DFT results

r²SCAN+rVV10 gives PtAgBi6 (R-3) an absorptive part of the interband relative permittivity at 3 eV of 13 and an absorptive part of the interband relative permittivity at 5 eV of 4.8. r2SCAN predicts that Sc2Ru (I4/mmm) has an absorptive part of the interband relative permittivity at 0.5 eV of 96, an absorptive part of the interband relative permittivity at 0.75 eV of 41, an absorptive part of the interband relative permittivity at 1 eV of 34, an absorptive part of the interband relative permittivity at 1.25 eV of 31, an absorptive part of the interband relative permittivity at 1.5 eV of 27 and an absorptive part of the interband relative permittivity at 2 eV of 14. r2SCAN gives Ca2Pd2Ag (Immm) an absorptive part of the interband relative permittivity at 0.5 eV of 24, an absorptive part of the interband relative permittivity at 0.75 eV of 33, an absorptive part of the interband relative permittivity at 1 eV of 23, an absorptive part of the interband relative permittivity at 1.25 eV of 15, an absorptive part of the interband relative permittivity at 1.5 eV of 12 and an absorptive part of the interband relative permittivity at 2 eV of 11. r2SCAN predicts that YPtCuSn2 (I-4m2) has an absorptive part of the interband relative permittivity at 0.5 eV of 21, an absorptive part of the interband relative permittivity at 0.75 eV of 24, an absorptive part of the interband relative permittivity at 1 eV of 26, an absorptive part of the interband relative permittivity at 1.25 eV of 13, an absorptive part of the interband relative permittivity at 1.5 eV of 14 and an absorptive part of the interband relative permittivity at 2 eV of 14. r2SCAN gives Ni2PtCu (I4/mmm) an absorptive part of the interband relative permittivity at 3 eV of 12 and an absorptive part of the interband relative permittivity at 5 eV of 4.8. r2SCAN predicts that LaTaSi3 (P63/mmc) has an absorptive part of the interband relative permittivity at 3 eV of 22 and an absorptive part of the interband relative permittivity at 5 eV of 13. r2SCAN predicts that CaFe2Al (Pmma) has an absorptive part of the interband relative permittivity at 0.5 eV of 54, an absorptive part of the interband relative permittivity at 0.75 eV of 40, an absorptive part of the interband relative permittivity at 1 eV of 33, an absorptive part of the interband relative permittivity at 1.25 eV of 23, an absorptive part of the interband relative permittivity at 1.5 eV of 18 and an absorptive part of the interband relative permittivity at 2 eV of 16. r2SCAN gives CuMnCr4S8 (F-43m) an absorptive part of the interband relative permittivity at 0.5 eV of 14, an absorptive part of the interband relative permittivity at 0.75 eV of 3.0, an absorptive part of the interband relative permittivity at 1 eV of 1.7, an absorptive part of the interband relative permittivity at 1.25 eV of 1.8, an absorptive part of the interband relative permittivity at 1.5 eV of 2.6 and an absorptive part of the interband relative permittivity at 2 eV of 6.3. r2SCAN gives Sm2Ru5Ga9 (I4/mmm) an absorptive part of the interband relative permittivity at 3 eV of 12 and an absorptive part of the interband relative permittivity at 5 eV of 14. r2SCAN predicts that CaZnSi (Pnma) has an absorptive part of the interband relative permittivity at 3 eV of 20 and an absorptive part of the interband relative permittivity at 5 eV of 5.8. r2SCAN gives NiRuIr (Ama2) an absorptive part of the interband relative permittivity at 3 eV of 26 and an absorptive part of the interband relative permittivity at 5 eV of 7.6. r2SCAN predicts that Mg5Ga2 (Ibam) has an absorptive part of the interband relative permittivity at 0.5 eV of 48, an absorptive part of the interband relative permittivity at 0.75 eV of 25, an absorptive part of the interband relative permittivity at 1 eV of 21, an absorptive part of the interband relative permittivity at 1.25 eV of 34, an absorptive part of the interband relative permittivity at 1.5 eV of 76 and an absorptive part of the interband relative permittivity at 2 eV of 38. r2SCAN predicts that NiRhZn3 (Cmcm) has an absorptive part of the interband relative permittivity at 0.5 eV of 62, an absorptive part of the interband relative permittivity at 0.75 eV of 42, an absorptive part of the interband relative permittivity at 1 eV of 31, an absorptive part of the interband relative permittivity at 1.25 eV of 32, an absorptive part of the interband relative permittivity at 1.5 eV of 25 and an absorptive part of the interband relative permittivity at 2 eV of 17. r²SCAN+rVV10 predicts that La3SnN2 (Pmmn) has an absorptive part of the interband relative permittivity at 3 eV of 10 and an absorptive part of the interband relative permittivity at 5 eV of 8.0. r2SCAN gives ZrNbGe (P4/nmm) an absorptive part of the interband relative permittivity at 0.5 eV of 44, an absorptive part of the interband relative permittivity at 0.75 eV of 37, an absorptive part of the interband relative permittivity at 1 eV of 33, an absorptive part of the interband relative permittivity at 1.25 eV of 31, an absorptive part of the interband relative permittivity at 1.5 eV of 24 and an absorptive part of the interband relative permittivity at 2 eV of 18. r2SCAN gives YRu2GeP (I4mm) an absorptive part of the interband relative permittivity at 0.5 eV of 16, an absorptive part of the interband relative permittivity at 0.75 eV of 24, an absorptive part of the interband relative permittivity at 1 eV of 25, an absorptive part of the interband relative permittivity at 1.25 eV of 11, an absorptive part of the interband relative permittivity at 1.5 eV of 9.9 and an absorptive part of the interband relative permittivity at 2 eV of 13.